Computed values

compound; system; functional; remark; result
gaseous GaH2(AsH3); name: (arsine)dihydridogallium; G0W0@ωB97X-D3(BJ)//ωB97X-D3(BJ); not checked against measurements; "binding energy of the occupied level numbered 7 from the HOMO, degenerate sets counted once 14.4 eV; binding energy of the occupied level numbered 8 from the HOMO, degenerate sets counted once 14.9 eV; binding energy of the occupied level numbered 9 from the HOMO, degenerate sets counted once 21.8 eV; binding energy of the occupied level numbered 10 from the HOMO, degenerate sets counted once 25.3 eV"
gaseous CFCl3; name: trichlorofluoromethane; G0W0@ωB97X-D3(BJ)//ωB97X-D3(BJ); -; binding energy of the occupied level numbered 7 from the HOMO, degenerate sets counted once 18.7 eV
gaseous NbCl; name: niobium monochloride; G0W0@ωB97X-D3(BJ)//ωB97X-D3(BJ); not checked against measurements; "binding energy of the occupied level numbered 7 from the HOMO, degenerate sets counted once 12.2 eV; binding energy of the occupied level numbered 8 from the HOMO, degenerate sets counted once 23.7 eV; binding energy of the occupied level numbered 9 from the HOMO, degenerate sets counted once 38.0 eV; binding energy of the occupied level numbered 10 from the HOMO, degenerate sets counted once 38.8 eV"
gaseous SeH(iPr); name: hydrido(isopropyl)selenium; G0W0@ωB97X-D3(BJ)//ωB97X-D3(BJ); -; "binding energy of the occupied level numbered 7 from the HOMO, degenerate sets counted once 14.7 eV; binding energy of the occupied level numbered 8 from the HOMO, degenerate sets counted once 15.4 eV; binding energy of the occupied level numbered 9 from the HOMO, degenerate sets counted once 16.1 eV; binding energy of the occupied level numbered 10 from the HOMO, degenerate sets counted once 19.2 eV"
gaseous Hf(EtCp); name: (ethylcyclopentadienyl)hafnium; G0W0@ωB97X-D3(BJ)//ωB97X-D3(BJ); not checked against measurements; "binding energy of the occupied level numbered 7 from the HOMO, degenerate sets counted once 12.8 eV; binding energy of the occupied level numbered 8 from the HOMO, degenerate sets counted once 13.4 eV; binding energy of the occupied level numbered 9 from the HOMO, degenerate sets counted once 13.8 eV; binding energy of the occupied level numbered 10 from the HOMO, degenerate sets counted once 13.8 eV; binding energy of the occupied level numbered 11 from the HOMO, degenerate sets counted once 14.8 eV; binding energy of the occupied level numbered 12 from the HOMO, degenerate sets counted once 15.7 eV"
gaseous LuF2; name: lutetium difluoride; G0W0@ωB97X-D3(BJ)//ωB97X-D3(BJ); not checked against measurements; "binding energy of the occupied level numbered 7 from the HOMO, degenerate sets counted once 33.3 eV; binding energy of the occupied level numbered 8 from the HOMO, degenerate sets counted once 34.4 eV; binding energy of the occupied level numbered 9 from the HOMO, degenerate sets counted once 37.4 eV; binding energy of the occupied level numbered 10 from the HOMO, degenerate sets counted once 38.2 eV"
gaseous S(OMe)2; name: dimethoxosulfur; G0W0@ωB97X-D3(BJ)//ωB97X-D3(BJ); -; "binding energy of the occupied level numbered 7 from the HOMO, degenerate sets counted once 15.7 eV; binding energy of the occupied level numbered 8 from the HOMO, degenerate sets counted once 16.3 eV; binding energy of the occupied level numbered 9 from the HOMO, degenerate sets counted once 16.6 eV; binding energy of the occupied level numbered 10 from the HOMO, degenerate sets counted once 17.4 eV"
gaseous HfCp2F; name: bis(cyclopentadienyl)fluorohafnium; G0W0@ωB97X-D3(BJ)//ωB97X-D3(BJ); not checked against measurements; "binding energy of the occupied level numbered 7 from the HOMO, degenerate sets counted once 13.1 eV; binding energy of the occupied level numbered 8 from the HOMO, degenerate sets counted once 13.2 eV; binding energy of the occupied level numbered 9 from the HOMO, degenerate sets counted once 13.3 eV; binding energy of the occupied level numbered 10 from the HOMO, degenerate sets counted once 13.5 eV; binding energy of the occupied level numbered 11 from the HOMO, degenerate sets counted once 13.9 eV; binding energy of the occupied level numbered 12 from the HOMO, degenerate sets counted once 14.0 eV"
gaseous HfH(vinyl)3; name: hydridotrivinylhafnium; G0W0@ωB97X-D3(BJ)//ωB97X-D3(BJ); not checked against measurements; "binding energy of the occupied level numbered 7 from the HOMO, degenerate sets counted once 14.3 eV; binding energy of the occupied level numbered 8 from the HOMO, degenerate sets counted once 15.8 eV; binding energy of the occupied level numbered 9 from the HOMO, degenerate sets counted once 16.1 eV; binding energy of the occupied level numbered 10 from the HOMO, degenerate sets counted once 18.7 eV; binding energy of the occupied level numbered 11 from the HOMO, degenerate sets counted once 18.7 eV; binding energy of the occupied level numbered 12 from the HOMO, degenerate sets counted once 24.1 eV"
gaseous Ga(OH)2; name: dihydroxogallium; G0W0@ωB97X-D3(BJ)//ωB97X-D3(BJ); not checked against measurements; "binding energy of the occupied level numbered 7 from the HOMO, degenerate sets counted once 15.8 eV; binding energy of the occupied level numbered 8 from the HOMO, degenerate sets counted once 17.4 eV; binding energy of the occupied level numbered 9 from the HOMO, degenerate sets counted once 26.8 eV; binding energy of the occupied level numbered 10 from the HOMO, degenerate sets counted once 30.6 eV"
gaseous MoCpMe(CO); name: carbonyl(cyclopentadienyl)(methyl)molybdenum; G0W0@ωB97X-D3(BJ)//ωB97X-D3(BJ); "not checked against measurements; a ground state's spin is unsure"; "binding energy of the occupied level numbered 7 from the HOMO, degenerate sets counted once 9.9 eV; binding energy of the occupied level numbered 8 from the HOMO, degenerate sets counted once 10.2 eV; binding energy of the occupied level numbered 9 from the HOMO, degenerate sets counted once 10.5 eV; binding energy of the occupied level numbered 10 from the HOMO, degenerate sets counted once 13.1 eV; binding energy of the occupied level numbered 11 from the HOMO, degenerate sets counted once 13.5 eV; binding energy of the occupied level numbered 12 from the HOMO, degenerate sets counted once 13.7 eV"
gaseous FeH(CO)2; name: dicarbonylhydridoiron; G0W0@ωB97X-D3(BJ)//ωB97X-D3(BJ); "not checked against measurements; a ground state's spin is unsure"; "binding energy of the occupied level numbered 7 from the HOMO, degenerate sets counted once 10.7 eV; binding energy of the occupied level numbered 8 from the HOMO, degenerate sets counted once 11.1 eV; binding energy of the occupied level numbered 9 from the HOMO, degenerate sets counted once 11.3 eV; binding energy of the occupied level numbered 10 from the HOMO, degenerate sets counted once 15.3 eV; binding energy of the occupied level numbered 11 from the HOMO, degenerate sets counted once 15.6 eV; binding energy of the occupied level numbered 12 from the HOMO, degenerate sets counted once 16.3 eV"
gaseous GeMe2Cl; name: chlorodimethylgermanium; G0W0@ωB97X-D3(BJ)//ωB97X-D3(BJ); not checked against measurements; "binding energy of the occupied level numbered 7 from the HOMO, degenerate sets counted once 12.1 eV; binding energy of the occupied level numbered 8 from the HOMO, degenerate sets counted once 12.4 eV; binding energy of the occupied level numbered 9 from the HOMO, degenerate sets counted once 14.5 eV; binding energy of the occupied level numbered 10 from the HOMO, degenerate sets counted once 14.9 eV; binding energy of the occupied level numbered 11 from the HOMO, degenerate sets counted once 16.2 eV; binding energy of the occupied level numbered 12 from the HOMO, degenerate sets counted once 16.8 eV"
gaseous AsCl2(OiPr); name: dichloro(isopropoxy)arsine; G0W0@ωB97X-D3(BJ)//ωB97X-D3(BJ); -; "binding energy of the occupied level numbered 7 from the HOMO, degenerate sets counted once 12.8 eV; binding energy of the occupied level numbered 8 from the HOMO, degenerate sets counted once 13.1 eV; binding energy of the occupied level numbered 9 from the HOMO, degenerate sets counted once 14.0 eV; binding energy of the occupied level numbered 10 from the HOMO, degenerate sets counted once 14.1 eV; binding energy of the occupied level numbered 11 from the HOMO, degenerate sets counted once 14.2 eV; binding energy of the occupied level numbered 12 from the HOMO, degenerate sets counted once 15.4 eV"
gaseous RuBr4; name: ruthenium tetrabromide; G0W0@ωB97X-D3(BJ)//ωB97X-D3(BJ); not checked against measurements; "binding energy of the occupied level numbered 7 from the HOMO, degenerate sets counted once 24.3 eV; binding energy of the occupied level numbered 8 from the HOMO, degenerate sets counted once 24.5 eV"
gaseous HfF(NH3); name: amminefluorohafnium; G0W0@ωB97X-D3(BJ)//ωB97X-D3(BJ); not checked against measurements; "binding energy of the occupied level numbered 7 from the HOMO, degenerate sets counted once 29.9 eV; binding energy of the occupied level numbered 8 from the HOMO, degenerate sets counted once 33.8 eV; binding energy of the occupied level numbered 9 from the HOMO, degenerate sets counted once 39.4 eV"
gaseous WMe4; name: tetramethyltungsten; G0W0@ωB97X-D3(BJ)//ωB97X-D3(BJ); not checked against measurements; "binding energy of the occupied level numbered 7 from the HOMO, degenerate sets counted once 13.9 eV; binding energy of the occupied level numbered 8 from the HOMO, degenerate sets counted once 21.6 eV"
gaseous Ti(OMe)4; name: tetramethoxotitanium; G0W0@ωB97X-D3(BJ)//ωB97X-D3(BJ); not checked against measurements; "binding energy of the occupied level numbered 7 from the HOMO, degenerate sets counted once 15.6 eV; binding energy of the occupied level numbered 8 from the HOMO, degenerate sets counted once 21.8 eV; binding energy of the occupied level numbered 9 from the HOMO, degenerate sets counted once 30.0 eV"
gaseous WSCl2; name: dichlorosulfidotungsten; G0W0@ωB97X-D3(BJ)//ωB97X-D3(BJ); "not checked against measurements; a ground state's spin is unsure"; "binding energy of the occupied level numbered 7 from the HOMO, degenerate sets counted once 12.4 eV; binding energy of the occupied level numbered 8 from the HOMO, degenerate sets counted once 12.8 eV; binding energy of the occupied level numbered 9 from the HOMO, degenerate sets counted once 13.2 eV; binding energy of the occupied level numbered 10 from the HOMO, degenerate sets counted once 13.8 eV; binding energy of the occupied level numbered 11 from the HOMO, degenerate sets counted once 14.2 eV; binding energy of the occupied level numbered 12 from the HOMO, degenerate sets counted once 21.3 eV"
gaseous IrHF2; name: difluorohydridoiridium; G0W0@ωB97X-D3(BJ)//ωB97X-D3(BJ); not checked against measurements; "binding energy of the occupied level numbered 7 from the HOMO, degenerate sets counted once 14.7 eV; binding energy of the occupied level numbered 8 from the HOMO, degenerate sets counted once 14.9 eV; binding energy of the occupied level numbered 9 from the HOMO, degenerate sets counted once 15.2 eV; binding energy of the occupied level numbered 10 from the HOMO, degenerate sets counted once 15.5 eV; binding energy of the occupied level numbered 11 from the HOMO, degenerate sets counted once 15.6 eV; binding energy of the occupied level numbered 12 from the HOMO, degenerate sets counted once 16.8 eV"
gaseous CrCl3; name: chromium trichloride; G0W0@ωB97X-D3(BJ)//ωB97X-D3(BJ); not checked against measurements; "binding energy of the occupied level numbered 7 from the HOMO, degenerate sets counted once 12.9 eV; binding energy of the occupied level numbered 8 from the HOMO, degenerate sets counted once 13.5 eV; binding energy of the occupied level numbered 9 from the HOMO, degenerate sets counted once 13.5 eV; binding energy of the occupied level numbered 10 from the HOMO, degenerate sets counted once 13.9 eV; binding energy of the occupied level numbered 11 from the HOMO, degenerate sets counted once 14.2 eV; binding energy of the occupied level numbered 12 from the HOMO, degenerate sets counted once 14.3 eV"
gaseous Se(NH2)(NEtMe); name: amido(ethylmethylamido)selenium; G0W0@ωB97X-D3(BJ)//ωB97X-D3(BJ); -; "binding energy of the occupied level numbered 7 from the HOMO, degenerate sets counted once 13.8 eV; binding energy of the occupied level numbered 8 from the HOMO, degenerate sets counted once 14.5 eV; binding energy of the occupied level numbered 9 from the HOMO, degenerate sets counted once 15.3 eV; binding energy of the occupied level numbered 10 from the HOMO, degenerate sets counted once 15.6 eV; binding energy of the occupied level numbered 11 from the HOMO, degenerate sets counted once 16.0 eV; binding energy of the occupied level numbered 12 from the HOMO, degenerate sets counted once 16.8 eV"
gaseous PtHMe(cod); name: (1,5-cyclooctadiene)hydrido(methyl)platinum; G0W0@ωB97X-D3(BJ)//ωB97X-D3(BJ); not checked against measurements; "binding energy of the occupied level numbered 7 from the HOMO, degenerate sets counted once 11.9 eV; binding energy of the occupied level numbered 8 from the HOMO, degenerate sets counted once 12.8 eV; binding energy of the occupied level numbered 9 from the HOMO, degenerate sets counted once 13.0 eV; binding energy of the occupied level numbered 10 from the HOMO, degenerate sets counted once 13.4 eV; binding energy of the occupied level numbered 11 from the HOMO, degenerate sets counted once 14.5 eV; binding energy of the occupied level numbered 12 from the HOMO, degenerate sets counted once 14.8 eV"
gaseous W(CO)5(PMe3); name: pentacarbonyl(trimethylphosphine)tungsten; G0W0@ωB97X-D3(BJ)//ωB97X-D3(BJ); not checked against measurements; "binding energy of the occupied level numbered 7 from the HOMO, degenerate sets counted once 14.3 eV; binding energy of the occupied level numbered 8 from the HOMO, degenerate sets counted once 14.7 eV; binding energy of the occupied level numbered 9 from the HOMO, degenerate sets counted once 14.9 eV; binding energy of the occupied level numbered 10 from the HOMO, degenerate sets counted once 15.1 eV; binding energy of the occupied level numbered 11 from the HOMO, degenerate sets counted once 15.2 eV; binding energy of the occupied level numbered 12 from the HOMO, degenerate sets counted once 15.2 eV"